Calculations on a Zn atom (bonded to 4 O; 2.80 Å from the defect) at an O vacancy (charge 0; the missing O was bonded to 2 In and 1 Zn; nearest metals In at 2.1 Å, In at 2.2 Å, Zn at 2.5 Å, Zn at 2.8 Å and Zn at 3.6 Å) in underdense amorphous InGaZnO4 of density 4.75 g/cm³ with HSE06 on r²SCAN geometries (remark: such values missed their lab check; a learned potential made the glass) yield a quadrupole coupling C_Q of ⁶⁷Zn of 31.4 MHz.